Simulation summary

Q: What does r2SCAN give for Ti3Pd5 (space group Ibam, no. 72)?
A: The titanium 3d density of states at the Fermi energy per eV per titanium atom is 1.13 and the palladium 4d density of states at the Fermi energy per eV per palladium atom is 0.16.

Task: estimate the r2SCAN result for Ni7Rh2Cu2 (space group P-1, no. 2).
Answer: nickel 3d density of states at the Fermi energy per eV per nickel atom 1.03, rhodium 4d density of states at the Fermi energy per eV per rhodium atom 0.92 and copper 3d density of states at the Fermi energy per eV per copper atom 0.26

Task: estimate the r2SCAN result for Y3Mg2Ga (space group P-3m1, no. 164).
Answer: yttrium 4d density of states at the Fermi energy per eV per yttrium atom 1.25, gallium 4s density of states at the Fermi energy per eV per gallium atom 0.020 and gallium 4p density of states at the Fermi energy per eV per gallium atom 0.31

Q: What does r2SCAN+U give for NiPtO4 (space group I41md)?
A: The nickel 3d density of states at the Fermi energy per eV per nickel atom is 0.31, the platinum 5d density of states at the Fermi energy per eV per platinum atom is 0.40 and the oxygen 2p density of states at the Fermi energy per eV per oxygen atom is 0.36.

Task: estimate the r2SCAN result for Mg3Pt2Zn4 (space group P-3m1, no. 164).
Answer: platinum 5d density of states at the Fermi energy per eV per platinum atom 0.16 and zinc 3d density of states at the Fermi energy per eV per zinc atom 0.005

Task: estimate the r2SCAN result for Sr3Zn4Ga4 (space group Immm, no. 71).
Answer: strontium 4d density of states at the Fermi energy per eV per strontium atom 0.51, zinc 3d density of states at the Fermi energy per eV per zinc atom 0.013, gallium 4s density of states at the Fermi energy per eV per gallium atom 0.026 and gallium 4p density of states at the Fermi energy per eV per gallium atom 0.66

Q: What does r2SCAN give for Ba2RhPt (space group Amm2, no. 38)?
A: The barium 5d density of states at the Fermi energy per eV per barium atom is 0.29, the rhodium 4d density of states at the Fermi energy per eV per rhodium atom is 0.60 and the platinum 5d density of states at the Fermi energy per eV per platinum atom is 0.32.

Q: What does r2SCAN give for YCu11Zn (space group C2/m)?
A: The yttrium 4d density of states at the Fermi energy per eV per yttrium atom is 0.75, the copper 3d density of states at the Fermi energy per eV per copper atom is 0.093 and the zinc 3d density of states at the Fermi energy per eV per zinc atom is 0.010.

Q: What does r2SCAN give for MnRh12Ir3 (space group P4/mmm)?
A: The manganese 3d density of states at the Fermi energy per eV per manganese atom is 0.55, the rhodium 4d density of states at the Fermi energy per eV per rhodium atom is 1.04 and the iridium 5d density of states at the Fermi energy per eV per iridium atom is 1.06.

Task: estimate the r2SCAN result for Sc8PTe4S3 (space group R-3m).
Answer: scandium 3d density of states at the Fermi energy per eV per scandium atom 0.63, phosphorus 3p density of states at the Fermi energy per eV per phosphorus atom 0.033, tellurium 5s density of states at the Fermi energy per eV per tellurium atom 0.004, tellurium 5p density of states at the Fermi energy per eV per tellurium atom 0.060 and sulfur 3p density of states at the Fermi energy per eV per sulfur atom 0.026

Q: What does r2SCAN give for Ti2CrIr (space group P4/mmm, no. 123)?
A: The titanium 3d density of states at the Fermi energy per eV per titanium atom is 0.41, the chromium 3d density of states at the Fermi energy per eV per chromium atom is 0.61 and the iridium 5d density of states at the Fermi energy per eV per iridium atom is 0.15.

Q: What does r2SCAN give for Ni5CuGa4 (space group P4/mmm)?
A: The nickel 3d density of states at the Fermi energy per eV per nickel atom is 0.52, the copper 3d density of states at the Fermi energy per eV per copper atom is 0.12, the gallium 4s density of states at the Fermi energy per eV per gallium atom is 0.042 and the gallium 4p density of states at the Fermi energy per eV per gallium atom is 0.23.

Q: What does r2SCAN give for Mo3CrB4 (space group Imm2, no. 44)?
A: The molybdenum 4d density of states at the Fermi energy per eV per molybdenum atom is 0.44, the chromium 3d density of states at the Fermi energy per eV per chromium atom is 0.92 and the boron 2p density of states at the Fermi energy per eV per boron atom is 0.067.

Task: estimate the r2SCAN result for Y2Ti2Ge2N (space group I4/mmm, no. 139).
Answer: yttrium 4d density of states at the Fermi energy per eV per yttrium atom 0.48, titanium 3d density of states at the Fermi energy per eV per titanium atom 1.03, germanium 4s density of states at the Fermi energy per eV per germanium atom 0.010, germanium 4p density of states at the Fermi energy per eV per germanium atom 0.24 and nitrogen 2p density of states at the Fermi energy per eV per nitrogen atom 0.12

Q: What does r2SCAN give for Ca2Pd3AuAs4 (space group P-4m2, no. 115)?
A: The calcium 3d density of states at the Fermi energy per eV per calcium atom is 0.14, the palladium 4d density of states at the Fermi energy per eV per palladium atom is 0.23, the gold 5d density of states at the Fermi energy per eV per gold atom is 0.12, the arsenic 4s density of states at the Fermi energy per eV per arsenic atom is 0.036 and the arsenic 4p density of states at the Fermi energy per eV per arsenic atom is 0.32.

Q: What does r2SCAN give for Ti3VRu2 (space group P4/mmm, no. 123)?
A: The titanium 3d density of states at the Fermi energy per eV per titanium atom is 0.64, the vanadium 3d density of states at the Fermi energy per eV per vanadium atom is 0.77 and the ruthenium 4d density of states at the Fermi energy per eV per ruthenium atom is 0.15.